With r²SCAN, we obtain for a Nb–vacancy defect pair (Nb_Sn–V_Sn) in tetragonal rutile SnO₂ (charge -3, atom: O with 1 Nb at 1.82 Å and 1 Sn at 2.00 Å, 1.8 Å from the defect) an O Bader charge q (ground state) of -1.11 e and a Bader charge difference Δq of O (defective minus pristine crystal) of 0.18 e.
With r²SCAN, we obtain for B on Mg's site next to interstitial H in MgO in Fm-3m (charge +2, atom: O with 1 H at 0.98 Å and 5 Mg at 2.14 to 2.19 Å, 1.0 Å from the defect) an O Bader charge q (ground state) of -1.52 e and a Bader charge difference Δq of O (defective minus pristine crystal) of 0.15 e.